{"compound": "3C-SiC", "space_group": "F-43m", "system": "La on Si's site, charge -1, no free-carrier scattering, 1e20 defects/cm³", "method": "HSE06 (partly with r2SCAN force constants) + T-matrix and Boltzmann transport", "remark": "the same calculation in r2SCAN missed its lab check on dopants that give free carriers; the defect's scattering is probably a little low; may not be converged in the phonon mesh; from a small supercell, whose images affect the defect strongly", "reduction of the lattice thermal conductivity at 300 K [%]": 68, "added thermal resistivity at 300 K [m K/kW]": 4.0}
{"compound": "sapphire (Al2O3)", "system": "point defect F(i), defect charge -1, conc. 1E20 cm-3, w/o free-carrier scattering, directional avg.", "method": "PBEsol (partly with r2SCAN force constants) + T-matrix and Boltzmann transport", "remark": "the same calculation in r2SCAN missed its lab check on dopants that give free carriers; the defect's scattering is probably a little low", "reduction of the lattice thermal conductivity at 300 K [%]": 16, "added thermal resistivity at 300 K [m K/kW]": 5.2}
{"compound": "ZnInGaO4", "space_group": "No. 160", "system": "point defect Au(In), ordered cell, q = +2, no phonon-electron scattering, n_def = 1e20 cm⁻³, isotropic average", "method": "HSE06 (partly with r2SCAN force constants) + T-matrix and Boltzmann transport", "remark": "the same calculation in r2SCAN missed its lab check on dopants that give free carriers; the defect's scattering is probably a little low; the change in the bonds probably reaches beyond the atoms calculated; the real, disordered material conducts heat much less well; probably a little high, from the phonon mesh", "reduction of the lattice thermal conductivity at 300 K [%]": 17, "added thermal resistivity at 300 K [m K/kW]": 7.8}
{"compound": "wurtzite GaN", "space_group": "P63mc", "system": "F on N's site, neutral, F relaxed off the site, like an interstitial beside a vacancy, 1e20 defects/cm³, averaged over directions", "method": "r2SCAN + T-matrix and Boltzmann transport", "remark": "this method missed its lab check; rough, as an atom is too loosely held to be harmonic", "reduction of the lattice thermal conductivity at 300 K [%]": 68, "added thermal resistivity at 300 K [m K/kW]": 9.0}